Crystal & Symmetry & Functional & Maximum eigenvalue of the hole effective-mass tensor [m_0] & Splitting between the top two valence bands at the VBM [eV] & Minimum CB to CB+1 separation ΔE$_{min}$ around the CBM [eV] & Minimum energy spacing between the highest and second-highest valence bands near the band edge [eV] & Electron DOS effective mass m*$_{de}$ (limited, r2SCAN) [m_0] \\
\hline
orthorhombic InS & Pnnm & r²SCAN & 0.87 & 0.97 & 0.64 & 0.57 & 0.48 \\